Computed values

PbLa3Sb4Se4S8 in P1 was studied in r2SCAN+rVV10, where its shear modulus equals 19 GPa and its Young's modulus equals 50 GPa.

LiSiSe₂ in No. 2 was studied in r2SCANh, where its calculated band gap equals 2.66 eV.

A (1 0 2) slab of molybdenum trisulfide (MoS₃) in No. 11 was studied in r2SCAN+rVV10, where its work function equals 4.61 eV.

Within HSEsol, Ca₃₆IrN₁₁Te₁₈ in No. 150 is found to have a calculated band gap with spin-orbit coupling of 2.17 eV, a density of 4.19 g/cm³ and an energy above competing phases of 21 meV/atom.

Be3AlN3 in P-31m was studied in HSE, where its calculated band gap equals 5.14 eV.

Within r²SCAN, Ca₂NiAu in No. 38 is found to have a formation energy of -0.44 eV per atom.

Within r2SCAN+rVV10, Ag₂SiS₃ in No. 36 is found to have a magnetic moment of 0.00 μB per atom.

Within r²SCAN, Sc₃Co in No. 62 is found to have a shear modulus of 23 GPa and a Young's modulus of 62 GPa.